Calculated properties

PET-OMat-S (machine-learned potential) gives monoclinic Mg<sub>2</sub>Hg<sub>2</sub>PbGe<sub>3</sub>As<sub>8</sub> (space group C2) a Hill shear modulus of 22.02 GPa, a VRH-averaged elastic modulus E of 57.21 GPa, a highest Gamma-point phonon wavenumber of the calculated cell of 275.1 1/cm, a mixing energy relative to MgHgPb<sub>2</sub>As<sub>4</sub> and MgHgGe<sub>2</sub>As<sub>4</sub> in the I-4 structure of 7.470 meV per atom, a ν<sub>H</sub> of 0.299 and a polycrystalline P-wave velocity of 3.696 km s⁻¹.
DFT (PBEsol) predicts that rhombohedral Pb<sub>3</sub>Sn<sub>2</sub>STe<sub>4</sub> (space group R3m) has a Hill shear modulus of 27.87 GPa, a VRH-averaged elastic modulus E of 69.97 GPa, an elastic modulus C<sub>11</sub> of 82.65 GPa, an elastic modulus C<sub>12</sub> of 24.90 GPa and an elastic modulus C<sub>13</sub> of 36.60 GPa.
SevenNet-0 (machine-learned potential) predicts that cubic YSc<sub>3</sub>Al<sub>4</sub> (space group Im-3m) has a Hill shear modulus of 13.42 GPa, a VRH-averaged elastic modulus E of 38.04 GPa, a highest Gamma-point phonon wavenumber of the calculated cell of 247.7 1/cm, a mixing energy relative to YAl and ScAl in the Pm-3m structure of 26.09 meV per atom and a ν<sub>H</sub> of 0.417.
PET-OMat-S (machine-learned potential) predicts that tetragonal Ru<sub>12</sub>AlGa<sub>2</sub> (space group I4/m) has a Hill shear modulus of 90.11 GPa, a VRH-averaged elastic modulus E of 241.0 GPa, an elastic modulus C<sub>11</sub> of 347.2 GPa, an elastic modulus C<sub>12</sub> of 194.3 GPa, an elastic modulus C<sub>13</sub> of 195.7 GPa and an elastic modulus C<sub>33</sub> of 351.4 GPa.
SevenNet-0 (machine-learned potential) gives HfAgZn (space group P4/nmm) (remark: doubtful: it relaxed to a cell whose proportions differ from the given one's by over 8%) a Hill shear modulus of 16.03 GPa, a VRH-averaged elastic modulus E of 45.59 GPa, an elastic modulus C<sub>11</sub> of 105.5 GPa, an elastic modulus C<sub>12</sub> of 92.33 GPa, an elastic modulus C<sub>13</sub> of 93.88 GPa and an elastic modulus C<sub>33</sub> of 109.2 GPa.
MACE-MPA-0 (machine-learned potential) gives tetragonal Co<sub>4</sub>ZnAl<sub>5</sub> (space group P4/mmm) a Hill shear modulus of 48.62 GPa, a VRH-averaged elastic modulus E of 129.7 GPa, an elastic modulus C<sub>11</sub> of 244.6 GPa, an elastic modulus C<sub>12</sub> of 105.0 GPa, an elastic modulus C<sub>13</sub> of 105.2 GPa and an elastic modulus C<sub>33</sub> of 126.6 GPa.
PET-OMat-S (machine-learned potential) predicts that CdZn3SeS2Te (space group Imm2) has a Hill shear modulus of 23.39 GPa, a VRH-averaged elastic modulus E of 61.15 GPa, a highest Gamma-point phonon wavenumber of the calculated cell of 274.3 1/cm, a mixing energy relative to CdZn<sub>3</sub>Se<sub>3</sub>Te and CdZn<sub>3</sub>S<sub>3</sub>Te in the Imm2 structure of 0.233 meV per atom, a ν<sub>H</sub> of 0.307 and a polycrystalline P-wave velocity of 4.158 km s⁻¹.
PET-MAD-S 1.6 (machine-learned potential) predicts that orthorhombic GaB<sub>2</sub>As<sub>2</sub>Sb (space group Imm2) has a Hill shear modulus of 69.63 GPa, a VRH-averaged elastic modulus E of 167.5 GPa, a ν<sub>H</sub> of 0.203, a Vickers hardness (empirical model) of 10.52 GPa, a polycrystalline P-wave velocity of 5.727 km s⁻¹ and an aggregate shear-wave velocity V<sub>S</sub> of 3.496 km s⁻¹.
PET-OMAD-S (machine-learned potential) gives orthorhombic Ag<sub>4</sub>CdHgBr<sub>8</sub> (space group Amm2) a Hill shear modulus of 3.63 GPa, a VRH-averaged elastic modulus E of 9.70 GPa, a highest Gamma-point phonon wavenumber of the calculated cell of 177.3 1/cm, a mixing energy relative to Ag<sub>2</sub>HgBr<sub>4</sub> and Ag<sub>2</sub>CdBr<sub>4</sub> in the I-42m structure of 0.040 meV per atom, a ν<sub>H</sub> of 0.336 and a polycrystalline P-wave velocity of 1.666 km s⁻¹.
hybrid DFT (HSE06) gives rhombohedral SbAsP<sub>6</sub> (space group R3) a Hill shear modulus of 21.79 GPa, a VRH-averaged elastic modulus E of 55.15 GPa, an elastic modulus C<sub>11</sub> of 72.08 GPa, an elastic modulus C<sub>12</sub> of 30.79 GPa, an elastic modulus C<sub>13</sub> of 25.38 GPa and an elastic modulus C<sub>33</sub> of 52.09 GPa.
MACE-MPA-0 (machine-learned potential) gives Ir3Rh5 (space group P4/mmm) a Hill shear modulus of 180.1 GPa, a VRH-averaged elastic modulus E of 460.6 GPa, an elastic modulus C<sub>11</sub> of 609.6 GPa, an elastic modulus C<sub>12</sub> of 184.1 GPa, an elastic modulus C<sub>13</sub> of 252.6 GPa and an elastic modulus C<sub>33</sub> of 526.7 GPa.
EAM (force field) gives monoclinic Pt<sub>3</sub>AgAu (space group Cm) a Hill shear modulus of 45.80 GPa, a VRH-averaged elastic modulus E of 127.9 GPa, a highest Gamma-point phonon wavenumber of the calculated cell of 184.8 1/cm, a mixing energy relative to Pt<sub>3</sub>Au<sub>2</sub> and Pt<sub>3</sub>Ag<sub>2</sub> in the R-3m structure of -7.742 meV per atom, a ν<sub>H</sub> of 0.396 and a polycrystalline P-wave velocity of 3.740 km s⁻¹.
MACE-MPA-0 (machine-learned potential) predicts that monoclinic La<sub>8</sub>Pd<sub>2</sub>Se<sub>2</sub>SO<sub>3</sub> (space group C2/m) has a Hill shear modulus of 26.67 GPa, a VRH-averaged elastic modulus E of 71.17 GPa, a highest Gamma-point phonon wavenumber of the calculated cell of 261.3 1/cm, a mixing energy relative to La<sub>4</sub>PdSeS<sub>2</sub> and La<sub>4</sub>PdSeO<sub>2</sub> in the P2/m structure of 24.12 meV per atom, a ν<sub>H</sub> of 0.334 and a polycrystalline P-wave velocity of 3.927 km s⁻¹.
DFT (PBEsol) gives SrGa2Te4 (space group Cccm) a Hill shear modulus of 16.83 GPa, a VRH-averaged elastic modulus E of 41.78 GPa, a ν<sub>H</sub> of 0.241, a polycrystalline P-wave velocity of 2.996 km s⁻¹, an aggregate shear-wave velocity V<sub>S</sub> of 1.749 km s⁻¹ and a θ<sub>D</sub>^el of 182.3 K.
SevenNet-l3i5 (machine-learned potential) gives tetragonal Ta<sub>4</sub>Al<sub>5</sub> (space group I4/mmm) a Hill shear modulus of 36.64 GPa, a VRH-averaged elastic modulus E of 101.8 GPa, an elastic modulus C<sub>11</sub> of 204.1 GPa, an elastic modulus C<sub>12</sub> of 101.3 GPa, an elastic modulus C<sub>13</sub> of 145.5 GPa and an elastic modulus C<sub>33</sub> of 183.6 GPa.
DFT (PBEsol) predicts that rhombohedral CdZn<sub>3</sub>O<sub>4</sub> (space group R-3m) has a Hill shear modulus of 59.95 GPa, a VRH-averaged elastic modulus E of 161.4 GPa, an elastic modulus C<sub>11</sub> of 254.8 GPa and an elastic modulus C<sub>12</sub> of 138.4 GPa.